Formula  Symmetry  Case  Method  Remark  ΔE_sub [eV]
L12 TiPt3  Pm-3m  Zn substitutional on Pt, 1/24 substitution  PBEsol  -  0.88
carbon dioxide  P3121  Ge substitutional on C, 1/9 substitution  PBEsol  -  -1.98
strontium hydride bromide  P4/nmm  Cl substitutional on Br, 1/16 substitution  PBE  -  -0.39
cubic Laves phase ZrNi2  -  Ag substitutional on Ni, 1/16 substitution  PBEsol  -  1.31
InGa2As3  Imm2  Si substitutional on As (next to 3 Ga and 1 In), 1/15 substitution  vdW-DF-cx  doubtful: it includes the strain energy of another functional's geometry  1.22
Ga3AlO6  R3  Si substitutional on Al, 1/4 substitution  PBEsol  -  2.93
Al3GaO6  R3  Zr substitutional on Ga, 1/4 substitution  PBEsol  -  -0.45
MoGeSi  I4mm  Ga substituting for Si, 1 in 9  MACE-MPA-0 (machine-learned potential)  -  0.61
ZrMoS4  P-6m2  Se substitutional on S (next to 3 Mo), 1/16 substitution  LAK  doubtful: it includes the strain energy of another functional's geometry  0.24
Au2Cu  P-3m1  Zn substitutional on Cu, 1/9 substitution  SevenNet-l3i5 (machine-learned potential)  -  -0.59
MnS  R-3m  Se substituting for S, 1 in 14  r²SCAN  doubtful: it includes the strain energy of another functional's geometry  0.49
trigonal selenium  -  S substitutional, 1/27 substitution  PBE+D3(BJ)  -  0.02